Computed values

r2SCAN+rVV10 run on single Ti adatom on bare W-terminated WC(0001) finished: nearest W neighbor distance in the transition-state geometry of the most favorable hop = 2.57 Å, hTS of the easiest hop (zero at the clean surface's outermost atom) = 2.08 Å, Bader charge at the transition state for the most favourable hop = 0.76 e, adatom spin moment magnitude (Hirshfeld) at the lowest-barrier hopping saddle point = 1.70 μ_B